Calculated properties

TiCo7 (Fm-3m) was studied in SevenNet-0 (machine-learned potential) (remark: without LO-TO splitting), where its highest-frequency Γ mode without LO–TO splitting equals 311 cm⁻¹.
tetragonal AgAlGeO4 (I-4) (I-4 ordering, 33% unlike pairs) was studied in PBEsol, where its CBM effective mass equals 0.61 mₑ.
BaC2 (C2/c) was studied in r2SCAN, where its ΔHf equals -0.17 eV per atom. When BaC2 (I4/mmm) is measured, the formation enthalpy is -17.7 kcal/mol (298 K).
tetragonal CoTi (P4/mmm) (at the lattice parameters of TiIr) was studied in r2SCAN, where its N(E) within ~0.2 eV of EF equals 0.714 states/eV per atom, its Fermi-surface average of vF equals 3.977 10⁵ m/s, its spin polarization around the Fermi energy equals 30.93 % and its maximum site-projected spin moment equals 1.577 μ_B.
Within PBEsol, AlB2Fe2 MAB phase (spiral magnetic structure, 120° turn angle) is found to have a mean nearest-neighbour distance of 1.996 Å.
Within PET-OMat-S (machine-learned potential), monoclinic Ag2Bi2CsRb3 (Pm) is found to have a ΔHf of -0.31 eV per atom.
orthorhombic Al4CoIrRh (Amm2) (ε_biax = +2% in the (001) plane) was studied in PBEsol, where its N(E) within ~0.2 eV of EF equals 0.470 states/eV per atom, its strain energy Es equals 11.68 meV atom⁻¹ and its half-trace of the in-plane stress tensor (compression negative) equals 6.316 GPa.
Within mTASK, monoclinic Pt2Se6Ti (C2/m) is found to have a theoretical min. direct gap of 0.709 eV.
hexagonal CdS (P63mc) was studied in r2SCAN, where its theoretical bandgap equals 1.48 eV. In the lab, CdS (phase not stated) shows a band gap of 2.4 eV (bulk macrocrystals).
hexagonal Bi2CaO6Ti (P-6m2) was studied in HSE06, where its ΔHf equals -1.91 eV per atom.
Ca3WO6 (Fm-3m) was studied in r2SCAN (remark: doubtful), where its hole eff. mass (directional harmonic avg.) equals 1.528 mₑ.
Within N12, BaCu2TiS4 (I222) (at 1.5 GPa) is found to have a theoretical bandgap of 0.62 eV.
Within MACE-MPA-0 (machine-learned potential), post-aragonite CO3Sr is found to have a ΔHf of -2.37 eV per atom. Measurements on CO3Sr (Pnma) find a formation enthalpy of -1218.4 kJ/mol (298 K).
Within PBEsol+DMFT, orthorhombic Cd5FeZr6 (Immm) is found to have a largest lasting magnetic moment of any d shell in the paramagnetic regime of 0.334 μ_B, an instantaneous d-shell moment (maximum over sites) of 1.773 μ_B and a quasiparticle mass renormalization of 1.100.
Within WC+SOC, monoclinic Cd2Mg2Se3Te (C2) is found to have a theoretical bandgap of 1.13 eV.
trigonal S8Sn2TiV (P-3m1) (ε_biax = -3.6% in the (0001) plane) was studied in PBEsol+SOC, where its net spin moment equals 0.08 μB/atom.